Calculated properties

[r2SCAN meta-GGA] Co₃Ge₂Sn [P6/mmm], In-for-Sn substitution, 1 out of 6: lattice constant a = 5.132 Å, lattice constant c = 3.766 Å, mean distance from the doped site to its 6 nearest neighbours = 2.595 Å, change in volume per atom = 0.087 %
[r2SCAN+D3(BJ)] TiTe5 [Cmcm]: lattice constant a = 3.886 Å, lattice constant b = 14.38 Å, lattice constant c = 13.65 Å, density = 5.970 g/cm³, mean distance to the nearest neighbour = 2.825 Å, mean spacing of the layers = 7.192 Å